Q: What does r²SCAN give for a (0 0 1)-oriented surface of CsO3Sb (space group C2/m) (remark: may be polar)?
A: The specific surface energy is 0.95 J/m².

Q: What does r²SCAN give for a (1 1 0)-oriented surface of ReRu3Si4 (space group Im-3m)?
A: The specific surface energy is 1.92 J/m².

Task: estimate the r²SCAN result for a (0 1 3)-oriented surface of CHf3N (space group Fddd).
Answer: specific surface energy 1.93 J/m²

Task: estimate the r²SCAN result for a (0001)-oriented surface of C10MgSi10 (space group R3m) (remark: may be polar).
Answer: specific surface energy 1.87 J/m²

Q: What does r²SCAN+rVV10 give for the (010) surface of Rb4Te3S3 (space group P1)?
A: The specific surface energy is 0.27 J/m².

Q: What does r²SCAN give for the (111) surface of KNa5(O2)3 (space group Amm2)?
A: The specific surface energy is 0.59 J/m².

Q: What does r²SCAN+rVV10 give for the (0001) surface of Pb2TeI2 (space group R-3m)?
A: The specific surface energy is 0.10 J/m².

Task: estimate the r²SCAN result for a (2 1 0)-oriented surface of Ge2InTb2 (space group P4/mbm).
Answer: specific surface energy 0.88 J/m²

Task: estimate the r²SCAN result for a (11-20)-oriented surface of Na4Sb3Se8Y (space group R-3m).
Answer: specific surface energy 0.39 J/m²

Q: What does GGA-PBEsol give for the (111) surface of Pd2Al (space group Fm-3m)?
A: The specific surface energy is 1.46 J/m².

Q: What does r²SCAN+D4 give for the (01-18) surface of GeBr2 (space group R-3m) (remark: perhaps lowered by a distortion)?
A: The specific surface energy is 0.08 J/m².

Task: estimate the r²SCAN result for the (10-10) surface of Mg2Pd (space group P6222).
Answer: specific surface energy 0.97 J/m²

Q: What does r²SCAN+rVV10 give for a (10-12)-oriented surface of AlB2-type BaGa2 (space group P6/mmm)?
A: The specific surface energy is 0.94 J/m².

Q: What does r²SCAN give for a (1 0 0)-oriented surface of GeN2Si2 (space group Cmc21)?
A: The specific surface energy is 1.83 J/m².

Task: estimate the r²SCAN result for the (001) surface of Pb5SeS4 (space group I4/m).
Answer: specific surface energy 0.18 J/m²

Task: estimate the r²SCAN+rVV10 result for the (0001) surface of Rb2Na2Sn2Sb2BrCl (space group P-3m1).
Answer: specific surface energy 0.42 J/m²

Task: estimate the r²SCAN+rVV10 result for the (11-20) surface of NaLiGa6Sn2P8 (space group P3m1).
Answer: specific surface energy 1.06 J/m²

Task: estimate the r²SCAN result for a (2 1 0)-oriented surface of Mo2SiTc (space group P42/mmc).
Answer: specific surface energy 2.61 J/m²

Q: What does r²SCAN+rVV10 give for a (0 1 0)-oriented surface of As4PdS2Se6Tl2 (space group Cm)?
A: The specific surface energy is 0.35 J/m².

Q: What does r²SCAN give for a (0001)-oriented surface of CsGa3Hf2Lu4O15 (space group P3)?
A: The specific surface energy is 0.24 J/m².

Q: What does r²SCAN give for a (10-10)-oriented surface of ClF3Sr (space group P-6m2)?
A: The specific surface energy is 0.32 J/m².

Q: What does r²SCAN give for a (1 1 0)-oriented surface of Gd3O6Sc (space group Cmc21)?
A: The specific surface energy is 0.97 J/m².

Task: estimate the r²SCAN+rVV10 result for a (0 0 1)-oriented surface of Cl2N3Ru (space group P-1).
Answer: specific surface energy 0.11 J/m²

Q: What does r²SCAN give for a (1 1 0)-oriented surface of Be3LiNi4 (space group Im-3m) (NM calculation)?
A: The specific surface energy is 2.24 J/m².